r²SCAN predicts that a tantalum-for-aluminum substitution (Ta_Al) in sapphire (Al2O3) (net magnetization 1 μB (q = -3), 0 μB (q = -4), metastable geometry for q = -4) (remark: one charge is never the lowest (negative U); one charge would lose its carrier to a band; such barriers missed their lab check, and real ones can be far lower) has a classical electron trapping barrier from configuration-coordinate potential energy curves, defect charge -3 before capture of 0.43 eV and a Marcus activation energy for electron capture by the defect in charge state -3 of 0.42 eV. G0W0@ωB97X-D3(BJ)//ωB97X-D3(BJ) gives gaseous LaCl3(thf) (name: trichloro(tetrahydrofuran)lanthanum) (remark: not checked against measurements) an ionisation energy of occupied level 7, counted from the highest, degenerate levels grouped of 13.5 eV, an ionisation energy of occupied level 8, counted from the highest, degenerate levels grouped of 14.0 eV, an ionisation energy of occupied level 9, counted from the highest, degenerate levels grouped of 14.1 eV, an ionisation energy of occupied level 10, counted from the highest, degenerate levels grouped of 15.6 eV, an ionisation energy of occupied level 11, counted from the highest, degenerate levels grouped of 16.4 eV and an ionisation energy of occupied level 12, counted from the highest, degenerate levels grouped of 16.5 eV.